Computed values

Compound	Symmetry	Functional	Direction-averaged hole mass m<sub>h</sub> (harmonic mean) [m_e]
rhombohedral RbK2Cu3P2	R-3m	GGA-PBEsol	0.742